Simulation summary

PBEsol at r²SCAN's lattice gives the point defect N_Si in beta-Si3N4 (#176) (q = -2, point group C1) (remark: the defect has a further local mode, which wasn't calculated) an average distance between the defect N atom and 2 neighboring N atoms of 1.427 Å.